First-principles data

Within rev-vdW-DF2, an adlayer of CH on Ru(10-15) (1.35 nm² cell) is found to have an integral formation energy per adsorbate at 0.7 nm⁻², CH₄(g)/H₂(g) references of 0.40 eV, an integral formation energy per adsorbate at 3.0 nm⁻², CH₄(g)/H₂(g) references of 0.38 eV, an integral formation energy per adsorbate at 5.9 nm⁻², CH₄(g)/H₂(g) references of 0.54 eV, an integral formation energy per adsorbate at 8.9 nm⁻², CH₄(g)/H₂(g) references of 0.65 eV, an integral formation energy per adsorbate at 11.8 nm⁻², CH₄(g)/H₂(g) references of 0.70 eV and an integral formation energy per adsorbate at 12.6 nm⁻², CH₄(g)/H₂(g) references of 0.81 eV.
N(CH₃)₂ adsorbed on Si/Ti-terminated Ti₅Si₃(0001) (1.44 nm² surface supercell) was studied in optB88-vdW//rev-vdW-DF2 (remark: not checked against measurements; a forced packing, past saturation; its magnetic state may differ from rev-vdW-DF2's), where its Ē_f per adsorbate (θ = 6.3 nm⁻², zero of energy: CH₄(g), NH₃(g), H₂(g)) equals 1.39 eV.
Within rev-vdW-DF2, an adlayer of atomic N on Si-terminated NiSi2(111) (1.15 nm² cell) (remark: not checked against measurements; the surface itself rearranges; at best metastable in rev-vdW-DF2; lies above a mixture of thinner and denser layers in rev-vdW-DF2; may be far too high, as forms that rebuild the surface were set aside) is found to have an adlayer formation energy per adsorbate at 5.2/nm², with gas-phase N₂ as the reference state of 0.17 eV.
an adlayer of SiCl on Rh(111) (1.01 nm² cell) was studied in rev-vdW-DF2, where its Ē_f per adsorbate (θ = 7.9 nm⁻², zero of energy: SiH₄(g), HCl(g), H₂(g)) equals -2.87 eV, its Ē_f per adsorbate (θ = 8.9 nm⁻², zero of energy: SiH₄(g), HCl(g), H₂(g)) equals -2.71 eV and its Ē_f per adsorbate (θ = 9.9 nm⁻², zero of energy: SiH₄(g), HCl(g), H₂(g)) equals -2.45 eV.
an overlayer of N atoms on hexagonal MoSi₂(101̄1) (Si termination) (1.07 nm² surface supercell) was studied in r2SCAN+rVV10//rev-vdW-DF2 (remark: not checked against measurements; the surface itself rearranges; lies above a mixture of thinner and denser layers in rev-vdW-DF2), where its adlayer formation energy per adsorbate at 5.6/nm², with gas-phase N₂ as the reference state equals -0.81 eV, its adlayer formation energy per adsorbate at 7.5/nm², with gas-phase N₂ as the reference state equals -0.88 eV, its adlayer formation energy per adsorbate at 9.4/nm², with gas-phase N₂ as the reference state equals -1.04 eV, its adlayer formation energy per adsorbate at 11.2/nm², with gas-phase N₂ as the reference state equals -1.09 eV and its adlayer formation energy per adsorbate at 13.1/nm², with gas-phase N₂ as the reference state equals -1.14 eV.
adsorbed O atoms on γ-TiAl(110) with Al termination (1.37 nm² surface supercell) was studied in optB88-vdW//rev-vdW-DF2 (remark: not checked against measurements; lies above a mixture of thinner and denser layers in rev-vdW-DF2), where its adlayer formation energy per adsorbate at 2.2/nm², with gas-phase O₂ as the reference state equals -4.70 eV and its adlayer formation energy per adsorbate at 4.4/nm², with gas-phase O₂ as the reference state equals -4.63 eV.
Within r2SCAN+rVV10//rev-vdW-DF2, an adlayer of atomic Al on Ir(111) (1.03 nm² cell) (remark: not checked against measurements) is found to have an E_f per adsorbate at 13.6 nm⁻² (average, referenced to bulk Al) of -1.23 eV and an E_f per adsorbate at 15.5 nm⁻² (average, referenced to bulk Al) of -1.12 eV.
Within rev-vdW-DF2, C adatom layer on the Si-terminated (111) face of C54-type TiSi₂ (1.36 nm² surface supercell) (remark: not checked against measurements) is found to have an integral formation energy per adsorbate at 0.7 nm⁻², CH₄(g)/H₂(g) references of 1.65 eV and an integral formation energy per adsorbate at 4.4 nm⁻², CH₄(g)/H₂(g) references of 1.53 eV.